DFT results

Compound & Symmetry & System & Functional & Remark & Result \\
\hline
S1 Se3 Sn3 & - & neutral Se antisite on the Sn site (next to 2 S and 2 Se) in a sheet, 28-atom cell & r²SCAN & - & computed width of the largest electronic gap close to EF 0.250 eV; computed energy separation between the highest filled and lowest empty states 0.250 eV \\
Cs4Cl3Br & I4/mmm & neutral Cl vacancy (site 1 of 2), 32-atom cell & DD-RSH-CAM & - & computed width of the largest electronic gap close to EF 5.089 eV; computed energy separation between the highest filled and lowest empty states 1.956 eV; total spin magnetic moment of the cell 1 μB; maximum local spin moment 0.013 μB \\
RbKS & Pnma & - & evGW0@r²SCAN & - & computed width of the largest electronic gap close to EF 4.127 eV; computed energy separation between the highest filled and lowest empty states 4.127 eV \\
Ba4 Br1 Sb1 Te2 & I4/mmm, No. 139 & neutral Sb antisite on the Te site, 40-atom cell & r²SCAN & - & computed width of the largest electronic gap close to EF 1.030 eV; computed energy separation between the highest filled and lowest empty states 0.000 eV \\
Bi1 Mg2 O6 Sc1 & R3, No. 146 & - & HSE06 & doubtful & computed width of the largest electronic gap close to EF 3.555 eV \\
Ga4 In1 Te7 & Pmn2₁, No. 31 & Si on the Ga site (site 2 of 2), 1 in 8 & HSE06 & - & computed width of the largest electronic gap close to EF 1.206 eV \\
HfZr2SnSe8 & P-3m1 & - & DSH & - & computed width of the largest electronic gap close to EF 1.083 eV; computed energy separation between the highest filled and lowest empty states 1.083 eV \\
BaTlO6I & P312 & neutral O interstitial, 27-atom cell & HSE06 & - & computed width of the largest electronic gap close to EF 2.428 eV; computed energy separation between the highest filled and lowest empty states 2.428 eV \\